DFT results

## amorphous Si3N4 with 4.3 NH2 and 4.3 NH per nm², reaction Mo(PhEt)2 → Mo(PhEt)* + PhEt (Mo(PhEt)2 = bis(ethylbenzene)molybdenum), 1.16 nm² cell, gas at 10 Pa
transition-state theory on HSE06-D3(BJ)//r²SCAN+rVV10 results
remark: r2SCAN+rVV10 missed its lab check on sticking probabilities; a lower path may exist; a structure isn't fully relaxed; an upper limit; from a constrained structure, not a true saddle; its edge-sharing tetrahedra may be unusually reactive; one patch of a glass that a learned potential made; the slab has a lower form; with estimated vibrations
log10 of the reaction probability at 250 °C: -15.1

## the aqueous cleavage of the Si-N bond of Si(OH)2-NH in the ring Si(OH)2NH(SiH2NH)2 (a cluster model of silicon nitride) by water (helped by H3PO4), 3 further explicit waters, etchant at 1 mol/L, associative path
ωB97M-V/SMD//B3LYP-D4 results
remark: this method missed its lab check
free energy of the pre-reaction complex with respect to the isolated reactants at 25 °C: 13.3 kJ mol⁻¹
free energy of the Si–O bond-forming transition state TS1 relative to the isolated reactants at 25 °C: 40.1 kJ mol⁻¹
free energy of intermediate 1 (adduct) at 25 °C with respect to the separated reactants: 21.8 kJ mol⁻¹
G(INT2, adduct) − G(separated reactants) at 25 °C: 21.4 kJ mol⁻¹
free energy of the H-transfer transition state TS3 relative to the isolated reactants at 25 °C: 32.0 kJ mol⁻¹
G(INT3, adduct) − G(separated reactants) at 25 °C: 22.6 kJ mol⁻¹